In experiments on SnTe (phase not stated), the band gap is 0.3 eV (4.2 K, direct, band order inverted at L). DFT-HSE06 predicts that SnTe in Cmc21 has a theoretical Eg of 0.55 eV.